First-principles data

the reaction 2/3 Al(CH3)3(g) + MoO2I2(g) → Mo(s) + 2/3 AlI3(g) + 2 CO(g) + 3 H2(g) was studied in ωB97M-V with measured sublimation enthalpies (remark: this method missed its lab check), where its reaction enthalpy at 298 K equals 0.24 eV. Within ωB97M-V with measured sublimation enthalpies and rev-vdW-DF2's formation energy of the solid, the reaction Ti(CH3)2Cp2(g) + 2/3 Si3H8(g) → TiSi2(s) + 2 CpH(g) + 1/2 C2H4(g) + 5/3 H2(g) + CH4(g) (remark: this method missed its lab check) is found to have a reaction enthalpy at 298 K of -0.99 eV. the reaction Rh(acac)(cod)(g) + 21/2 O3(g) → Rh(s) + 11 CO2(g) + 2 CO(g) + 19/2 H2O(g) (acac: acetylacetonate, cod: 1,5-cyclooctadiene) was studied in ωB97M-V with measured sublimation enthalpies (remark: this method missed its lab check), where its reaction enthalpy at 298 K equals -86.68 eV. Within CCSD(T) with measured sublimation enthalpies, the reaction IrF6(g) + Zn(C2H5)2(g) → Ir(s) + Zn(g) + 2 C2H2(g) + 6 HF(g) is found to have a reaction enthalpy at 298 K of -2.04 eV. Within ωB97M-V with measured sublimation enthalpies, the reaction 1/2 Co2(CO)8(g) + 4 H2O2(g) → Co(s) + 4 CO2(g) + 4 H2O(g) (remark: this method missed its lab check) is found to have a reaction enthalpy at 298 K of -15.63 eV. Within CCSD(T) with measured sublimation enthalpies, the reaction Cu(P(CH3)3)Cp(g) → Cu(s) + P(CH3)3(g) + 5/2 C2H2(g) is found to have a reaction enthalpy at 298 K of 4.81 eV. the reaction Ni(dmap)2(g) + Al(CH3CH(CH2)CH3)3(g) → NiAl(s) + 2 CH3N(CH3)CH2C(CH3)O(g) + 3 CH3C(CH2)CH3(g) + 5/2 H2(g) (dmap: 1-dimethylamino-2-propoxide) was studied in ωB97M-V with measured sublimation enthalpies and rev-vdW-DF2's formation energy of the solid (remark: this method missed its lab check), where its reaction enthalpy at 298 K equals 1.44 eV. Within ωB97M(2) with measured sublimation enthalpies, the reaction Ru(hfac)2(CO)2(g) + Si2H6(g) → Ru(s) + 2 SiH3OC(CF3)(CHC(CF3)(O))(g) + 2 CO(g) (hfac: hexafluoroacetylacetonate) (remark: the same calculation in ωB97M-V missed its lab check) is found to have a reaction enthalpy at 298 K of 0.71 eV. Within CCSD(T) with measured sublimation enthalpies, the reaction Ni(Me-amd)2(g) + H2(g) → Ni(s) + 4 HCN(g) + 4 CH4(g) (Me-amd: N,N'-dimethylacetamidinate) is found to have a reaction enthalpy at 298 K of 1.06 eV. Within CCSD(T) with measured sublimation enthalpies, the reaction Pt(CH3)2(cod)(g) + 10 O2(g) → Pt(s) + 10 CO2(g) + 9 H2(g) (cod: 1,5-cyclooctadiene) is found to have a reaction enthalpy at 298 K of -41.76 eV. Within ωB97M-V with measured sublimation enthalpies and rev-vdW-DF2's formation energy of the solid, the reaction Sc(N(CH3)2)3(g) + 3 SiH2I2(g) → ScSi(s) + 2 SiHI3(g) + 3 CH3NCH2(g) + 7/2 H2(g) (remark: this method missed its lab check) is found to have a reaction enthalpy at 298 K of 2.10 eV. Within CCSD(T) with measured sublimation enthalpies, the reaction WCl6(g) + 3 H2O(g) → W(s) + 3/2 O2(g) + 6 HCl(g) is found to have a reaction enthalpy at 298 K of 7.39 eV.